r2SCAN+rVV10 run on adsorbate-free Cu(100), etch step CF4(g) → CF3 (on 1 Cu) + F (on 2 Cu) (CF4 breaking its C-F bond), 1.01 nm² cell finished: zero-point correction to the activation barrier from the adsorbed state = -0.10 eV, zero-point contribution to the energy of the transition state above the separated reactants = -0.09 eV, ZPE contribution to the adsorption energy of the unreacted adsorbed state = 0.01 eV, zero-point energy correction to the reaction energy, from separated reactants to product = -0.08 eV
r2SCAN+rVV10 run on OH/H-terminated Si(100)-(2×1) (one of each per dimer, all OH on the same side of the dimer row), reaction O-H* + SiCl4 → O-SiCl3* + HCl (first ligand exchange), 1.18 nm² cell finished: zero-point energy correction to the activation barrier from the adsorbed state = -0.02 eV, zero-point correction to E_TS − E(separated reactants) = 0.00 eV, vibrational zero-point contribution to the adsorption energy ΔE_ads in the pre-reaction complex = 0.02 eV, ZPE contribution to ΔE_rxn (separated products relative to separated reactants) = -0.09 eV
r2SCAN+rVV10 run on Re(0001) with 1.0 F per nm² on its terrace, etch step *ReF + *F → ReF2(g) (the Re is an adatom, and takes F from the terrace), 1.05 nm² cell finished: ZPE correction to E_a = -0.02 eV
r2SCAN+rVV10 run on Nb(110) with 3.3×10¹⁴ F/cm² on its terrace, etch step *NbO + *F → NbOF(g) (the Nb is an adatom, and takes F from the terrace), 1.23 nm² cell finished: ZPE correction to E_a = -0.02 eV
r2SCAN+rVV10 run on F/α-cristobalite SiO2(101) at a coverage of 4.9 nm⁻², etch step (*O)3SiF + HF(g) + HF(g) → (*O)2SiF2 + *OH + HF(g) (HF breaking the Si-O back bond, with a second HF as the proton's relay), 1.63 nm² cell finished: ZPE correction to the activation energy from the adsorbed state = -0.07 eV, zero-point energy difference, transition state minus isolated reactants = 0.07 eV, zero-point energy correction to the co-adsorption energy of the two reactant molecules = 0.15 eV, ΔE_ZPE (separated reactants → separated products) = 0.10 eV
r2SCAN+rVV10 run on clean rutile TiO2(110) surface, etch step CCl4(g) → CCl2 (on 1 O) + 2 Cl (each on 1 Ti) (CCl4 breaking its C-Cl bond), 1.15 nm² cell (remark: sensitive to the slab's thickness; the saddle may be that of another motion) finished: zero-point correction to the activation barrier from the adsorbed state = -0.01 eV, zero-point contribution to the energy of the transition state above the separated reactants = 0.01 eV
r2SCAN+rVV10 run on otherwise H-passivated Ge(110) surface, reaction Si3H8(g) → Si2H5* + SiH3* (dissociative adsorption) at two bonded surface atoms (bare Ge and bare Ge), 1.36 nm² cell finished: zero-point energy correction to the activation energy from the adsorbed state = -0.04 eV, zero-point vibrational contribution to the energy of the activated complex, relative to the separated reactants = -0.02 eV, change in the pre-reaction adsorption energy on including ZPE = 0.02 eV, zero-point energy correction to the reaction energy from the separated reactants to the product = 0.06 eV
r2SCAN+rVV10 run on clean AlAs(110), reaction SiH4(g) → SiH3* + H* (dissociative adsorption; SiH3 goes to the As atom and H to the Al atom) at two bonded surface atoms (bare Al and bare As), 1.36 nm² cell finished: zero-point energy correction to the activation barrier from the adsorbed state = -0.02 eV, zero-point correction to E_TS − E(separated reactants) = 0.03 eV, vibrational zero-point contribution to the adsorption energy ΔE_ads in the pre-reaction complex = 0.05 eV, zero-point correction to the reaction energy (from the separated reactants to the product) = 0.02 eV
r2SCAN+rVV10 run on clean Si(001)-(2×1) with one Sn atom in the nearest equivalent top-layer site not bonded to the reaction site, reaction BH3(g) → BH2* + H* (dissociative adsorption) at the two atoms of one dimer (bare Si and bare Si), 2.36 nm² cell finished: zero-point energy correction to the activation energy from the adsorbed state = -0.05 eV, zero-point vibrational contribution to the energy of the activated complex, relative to the separated reactants = 0.06 eV, change in the pre-reaction adsorption energy on including ZPE = 0.10 eV, zero-point energy correction to the reaction energy from the separated reactants to the product = 0.07 eV
r2SCAN+rVV10 run on H-covered diamond(001)-2×1, reaction CH3(g) + H* → CH4(g) (abstraction by a radical) at a surface C atom, 1.01 nm² cell finished: zero-point energy correction to the activation energy from the adsorbed state = -0.08 eV, zero-point vibrational contribution to the energy of the activated complex, relative to the separated reactants = -0.04 eV, change in the pre-reaction adsorption energy on including ZPE = 0.04 eV, ZPE(separated products) − ZPE(separated reactants) = 0.06 eV
r2SCAN+rVV10 run on β-phase Si3N4(0001) with surface group densities of 6.0 nm⁻² (NH2) and 6.0 nm⁻² (NH), reaction N-H* + Hf(OtBu)4 → N-Hf(OtBu)3* + tBuOH (first ligand exchange), 1.50 nm² cell finished: zero-point energy correction to the activation energy from the adsorbed state = -0.13 eV, zero-point vibrational contribution to the energy of the activated complex, relative to the separated reactants = -0.13 eV, change in the pre-reaction adsorption energy on including ZPE = 0.00 eV, ZPE(separated products) − ZPE(separated reactants) = -0.01 eV
r2SCAN+rVV10 run on W(110) with 0.9×10¹⁴ F/cm² on its terrace, etch step *WOF3 + *F → WOF4(g) (the W is an adatom, and takes F from the terrace), 1.13 nm² cell finished: ZPE correction to E_a = 0.00 eV, ZPE(separated products) − ZPE(reactants) = 0.00 eV
r2SCAN+rVV10 run on clean (111) surface of Rh, reaction AlMe3 → AlMe2* + Me* (dissociative adsorption), 0.99 nm² cell (remark: r2SCAN+rVV10's magnetism here may be an artefact) finished: zero-point energy correction to the activation energy from the adsorbed state = -0.02 eV, zero-point vibrational contribution to the energy of the activated complex, relative to the separated reactants = 0.03 eV, change in the pre-reaction adsorption energy on including ZPE = 0.04 eV, zero-point energy correction to the reaction energy from the separated reactants to the product = 0.02 eV
r2SCAN+rVV10 run on fluorinated m-HfO2(-111), F areal density 18.3 × 10¹⁴ cm⁻², ligand transfer F* + TiCl4 → Cl* + TiFCl3, which hands Cl to a top Hf atom (originally bonded to 5 F and 3 O), 1.31 nm² cell (remark: the saddle may be that of another motion; the starting site has a lower form; the surface is metastable, as it has a lower form) finished: zero-point correction to the activation barrier from the adsorbed state = -0.01 eV, zero-point contribution to the energy of the transition state above the separated reactants = 0.02 eV
r2SCAN+rVV10 run on H-covered GaN(0001), strained by +3.0% in its plane, reaction H* + H* → H2(g) (recombinative desorption) at two neighbouring top atoms (Ga-H and Ga-H), H on three top atoms in four, 1.11 nm² cell finished: ΔE_ZPE of activation = -0.09 eV, ΔE_ZPE of the reaction, with the products at infinite separation = -0.14 eV
r2SCAN+rVV10 run on otherwise H-covered 4H-SiC(0001) with bilayer steps, reaction AlCl3(g) → AlCl2* + Cl* (dissociative adsorption) at two neighbouring atoms of a step's edge (bare C and bare C), 2.62 nm² cell (remark: the saddle covers only a later part of the step) finished: zero point energy correction to the activation barrier from the path's start = -0.01 eV, zero-point vibrational contribution to the energy of the activated complex, relative to the separated reactants = 0.05 eV